According to DFT (PBEsol), the (0001) surface plane of CaMg$_2$Bi$_2$ in P$\bar{3}$m1, No. 164 (film 15.2 angstroms in thickness) has a mean nearest-neighbour (NN) spacing of 2.944 Å, a film thickness t from the outermost nuclear positions of 12.72 Å and a shortest interatomic contact of 2.810 Å.
According to DFT (r2SCAN), the (11$\bar{2}$0) surface plane of ordered HgS$_{0.5}$Se$_{0.5}$ in P3m1, No. 156 (film 8.5 angstroms in thickness) has a mean nearest-neighbour (NN) spacing of 2.511 Å, a film thickness t from the outermost nuclear positions of 7.088 Å and a shortest interatomic contact of 2.447 Å.